First-principles data

Nb-doped 2H-MoS2 (P63/mmc, 12.5% of Mo sites substituted, 2.3×10²¹ cm⁻³), layered crystal in bulk form, neutral dopant superlattice, r2SCAN+rVV10 cell parameters of the undoped host, SOC excluded
functional: TASK on r2SCAN+rVV10 geometries
remark: not checked against measurements
Fermi level below the valence band edge (undoped host with as many holes in rigid bands): 0.741 eV
density of states at the Fermi level (undoped host with as many holes in rigid bands): 8.1e+21 per eV per cm³